At the PBEsol level, BaScZn2 intermetallic (#123) shows a formation energy per atom of -0.18 eV atom⁻¹.
According to HSE06, Pd2SiGe5P4 (#1) has a formation energy per atom of -0.23 eV atom⁻¹.
According to PET-OMAD-S (machine-learned potential), Zn5CdS5Se (#3) has a formation energy per atom of -0.76 eV atom⁻¹.
According to MACE-MPA-0 (machine-learned potential), the zirconium titanium nitride ZrTiN (#31) has a formation energy per atom of -1.24 eV atom⁻¹.
At the PET-OMat-S+D3(BJ) (machine-learned potential) level, SrCa3S2Cl4 (Pm) shows a formation energy per atom of -2.54 eV atom⁻¹.
According to MACE-MPA-0 (machine-learned potential), SrCa3Zn intermetallic (#8) has a formation energy per atom of -0.09 eV atom⁻¹.
According to revTPSS, the magnesium antimonide MgSb2 (#64) (remark: doubtful: it includes the strain energy of another functional's geometry) has a formation energy per atom of -0.16 eV atom⁻¹.
According to HSE06, C2SiGe5 (#6) (remark: doubtful: it includes the strain energy of another functional's geometry) has a formation energy per atom of 0.39 eV atom⁻¹.